compound & space group & system & functional & remark & result \\
\hline
bare Pt(111) versus amorphous SiO2 with 4.1 OH per nm² & - & initial uptake of tetrakis(ethylmethylamido)hafnium with no inhibitor, precursor at 10 Pa & transition-state theory on optB88-vdW//r²SCAN+rVV10 (no better than guessing on published processes) & r2SCAN+rVV10 missed its lab check on sticking probabilities; first steps on ideal surfaces, not a film's selectivity; one patch of a glass that a learned potential made; the slab has a lower form; this approach missed its lab check on selectivity; uptake on Pt(111) may be too high; uptake on SiO2 may be too high & log10(R_Pt(111)/R_SiO$_2$) for uptake at 150 °C 0.0; log10(R_Pt(111)/R_SiO$_2$) for uptake at 250 °C 0.0; log10(R_Pt(111)/R_SiO$_2$) for uptake at 350 °C 0.0 \\
the gas-phase dissociation Cu(acac)(NCMe)⁺ → Cu(acac) + MeCN⁺ & - & NCMe: acetonitrile, acac: acetylacetonato & ωB97M-V//ωB97X-D3(BJ) & not checked against measurements; the double hybrid and the other functionals disagree & 0 K dissociation energy 6.44 eV \\
180° domain wall parallel to (21$\bar{3}$0) in AlP (wurtzite, P6_3mc) & - & kinked IDB*, kink spacing 2½ cells, migrating by kink motion, -3% biaxial strain perpendicular to the polar axis & r²SCAN+rVV10 & this method missed its lab check & normal expansion at the domain wall, δ$_⊥$ 7 pm \\
Ru & P6$_3$/mmc & unsupported 0.7-nm-thick nanosheet with (10$\bar{1}$0) faces, made, ordered hydrogen adlayer of 8.7 atoms per nm² on top of a slab of 6 atomic layers, each face cut at a plane of ruthenium 0.78 Å above the next plane & PBEsol on rescaled r²SCAN geometries & functionals differ widely on its moments & density of states at the Fermi energy per conductor atom 1.25 states/(eV atom) \\
clean Al(111) surface & - & O atom (bonded to H and C, and to Al of the surface; donating an H bond to O) of intact adsorbed acetylacetone (enol), θ = 0.91 nm⁻² & r²SCAN ΔSCF on r²SCAN+rVV10 geometries & not checked against measurements & core-level O 1s binding-energy shift (relative to O bonded to H and C in gaseous Hacac, after adding the adsorbate-free surface's work function) -1.63 eV; initial-state part of the O 1s shift (relative to O bonded to H and C in gaseous Hacac, after adding the adsorbate-free surface's work function) 0.99 eV; final-state (screening) part of the O 1s shift (relative to O bonded to H and C in gaseous Hacac, after adding the adsorbate-free surface's work function) -2.62 eV \\
the gas-phase oxidative addition Ru(C6H6) + NH3 → RuH(C6H6)(NH2) & - & - & ωB97X-D3(BJ) (ωB97X-V for some structures) & - & entropy change from separated reactants to the transition state on the singlet potential energy surface at 298 K and 1 bar -144.6 J/(mol K); zero-point energy correction to the activation enthalpy from separated reactants (singlet pathway) -1.1 kJ/mol \\
H interstitial close to the Si(001)/Si$_3$N$_4$ interface & - & 1.3 Å deep in the amorphous Si$_3$N$_4$ measured from interface #2, number of bonds: 1 to N for charge +1 e, 1 to Si for charge -1 e & hybrid DFT (HSE06) & one site in one model; one charge is only metastable; its depth differs with its charge; this method missed its lab check & thermodynamic transition level ε(+1/-1) relative to the Si valence band maximum 1.34 eV; E$_c$ − E(+1/-1), Si -0.21 eV; thermodynamic charge-state transition energy (+1/-1) measured from the valence band top of amorphous Si$_3$N$_4$ 2.80 eV; depth of the (+1/-1) defect level below the conduction band edge of amorphous Si$_3$N$_4$ 1.64 eV \\
L21 Cu$_2$ZrAl & - & after r2SCAN structural relaxation & r²SCAN + Boltzmann transport with a constant relaxation time & this method missed its lab check on Hall coefficients for a constant mean free path & low-field Hall coefficient R$_0$ at T = 295 K -2.24 ×10⁻¹⁰ m³/C \\
B3 AlAs & - & $\mathrm{Si_{As}}$ center, in the q = -1 charge state & DFT (r2SCAN) & - & separation between the silicon atom and each of its 4 nearest aluminum atoms 2.40 Å; Si–Al stretching force constant for the 4 nearest Al neighbors 7.5 eV/Å² \\
oxidative attack of aqueous peroxyacetic acid on the Ge–Si bond of the Ge(OSiH$_3$)$_2$(SiH$_3$)-SiH$_3$ cluster used to model SiGe below its native oxide & - & 3 additional explicit water molecules, 1 M etchant, stepwise oxidation & PBE0-D3(BJ)/SMD//B3LYP-D4 & this method missed its lab check & reactant-complex free energy at 25 °C, referenced to the free reactants 22.2 kJ/mol; free energy of activation from the separated reactants to the first transition state at 25 °C (Ge–O bond formation with 3 hydrogen transfers) 63.4 kJ/mol; ΔG for forming the first intermediate, an adduct, from the separate reactants at 25 °C 59.1 kJ/mol; Gibbs energy of the second transition state relative to the separated reactants (Si-O forms and Ge-O breaks, 25 °C) 77.6 kJ/mol; Gibbs energy of the second intermediate relative to the separated reactants (with the bond whole, 25 °C) 63.0 kJ/mol; Gibbs energy of the third transition state relative to the separated reactants (Ge-O forms, Ge-Si breaks, O-O breaks and H transfer, 25 °C) 67.7 kJ/mol \\
the reaction Ir(chd)* + O* → Ir(cyclo[CH2CHCHCHCHCH])* + OH* on Ir(111) & - & chd: 1,3-cyclohexadiene & optB88-vdW//rev-vdW-DF2 & this method puts whole depositions too far uphill & energy change of the surface reaction, each species adsorbed on its own 0.21 eV \\
free-standing HfO$_2$ slab (parent phase: monoclinic P21/c, orientation: ($\bar{1}$11), cation layers: 6) & - & 2 Hf of the second cation layer replaced by Dy, with 1 O vacancy, per 44 Å² cell, no adsorbates & r²SCAN+rVV10 & not checked against measurements & average effective coordination number of Dy 6.95; average length of the bonds formed by dysprosium 2.298 Å; average net Bader charge per Dy atom 2.12 e; nearest-neighbor Dy–Dy distance 3.69 Å; distance from the O vacancy to the nearest Dy atom 3.44 Å; average change in host bond vectors far from the dopant sites 0.06 Å \\
a-Ga-Zn-O (cation ratio Ga:Zn = 1:2) & - & Ga atom (bonded to 4 O; 3.42 Å from the defect) at an O vacancy holding two H (charge 0; as two H on metals; the missing O was bonded to 2 Ga and 1 Zn; nearest metals Ga at 1.8 Å, Zn at 2.0 Å, Zn at 2.5 Å, Zn at 2.6 Å and Zn at 3.5 Å) & DFT (r2SCAN) & not checked against measurements; a learned potential made the glass; includes a lasting rearrangement of the glass; with the core hole its sign may differ & ΔE$_B$(Ga 1s, initial state) with respect to the pristine-film Ga average -0.06 eV; ΔE$_B$(Ga 1s, initial state) with respect to the same site in the defect-free cell -0.27 eV \\
hydrogenated a-Si containing 10 atomic percent hydrogen (represented by H$_{12}$Si$_{108}$) & - & reaction Si-H + HF → Si-F + H2 of one molecule with one Si-H bond, at one 1.49 Å bond picked for a low transition state, with the attacked Si bonded to H at 1.49, H at 1.49, Si at 2.30 and Si at 2.30 Å, and the leaving H to Si at 1.49 Å, the 2nd of 2 such & rev-vdW-DF2 on r²SCAN+rVV10 geometries & barely checked against measurements; a learned potential made the glass; other bonds change too; probably about 0.2 eV too low, to judge by coupled cluster on molecules; the highest of 2 saddles & barrier height from the molecule's lowest-energy configuration adjacent to the bond 1.41 eV \\
tetragonal perovskite PbTiO$_3$ & - & $\mathrm{Ni_{Pb}}$ center & hybrid DFT (HSE06) & this method missed its lab check & most positive thermodynamically stable charge state 1 e \\
Ni2AuSn4 & R-3m & r2SCAN structure & r²SCAN with spin–orbit coupling + Boltzmann transport with a constant mean free path & not checked against measurements & transverse ordinary magnetoresistance Δρ/ρ$_0$ (three-axis mean, B × mean free path = 100 T·nm) 1.4 %; transverse ordinary magnetoresistance Δρ/ρ$_0$ (three-axis mean, B × mean free path = 1000 T·nm) 46 %; ordinary (orbital) longitudinal magnetoresistance averaged over three axes at a field–mean-free-path product of 100 T nm 0.85 %; ordinary (orbital) longitudinal magnetoresistance averaged over three axes at a field–mean-free-path product of 1000 T nm 26 % \\